Simulation summary

compound & case & functional & remark & log10 of the Ru(0001)/AlN uptake rate ratio at 150 °C & log10 of the Ru(0001)/AlN uptake rate ratio at 250 °C & log10 of the Ru(0001)/AlN uptake rate ratio at 350 °C \\
\hline
pristine Ru(0001) vs. AlN(0001) (top Al layer capped with 75% NH2 and 25% NH3) & initial uptake of (1-ethyl-1,4-cyclohexadiene)(ethylbenzene)ruthenium with no inhibitor, precursor supplied at 10 Pa & transition-state theory on r2SCAN+rVV10 (no better than guessing on published processes) & this method missed its lab check on sticking probabilities; first steps on ideal surfaces, not a film's selectivity; this approach missed its lab check on selectivity; uptake on AlN is rough; uptake on Ru(0001) may be too high & 23.4 & 20.4 & 18.4 \\